{"formula": "SiHI2 adsorbed on the Si-terminated (111) face of C54-type TiSi2 after preadsorption of 5.9 I atoms per nm²", "case": "A = 1.36 nm²", "xc": "rev-vdW-DF2", "remark": "the surface itself rearranges; the layer rearranges into a higher form than its reference, and a lower one may exist; the layer has a lower arrangement that the search missed", "shortest bond from adsorbate Si to surface Si [Å]": 2.38, "longest I-Si bond length within the adsorbate [Å]": 2.50, "Si-H bond length within the adsorbate [Å]": 1.49}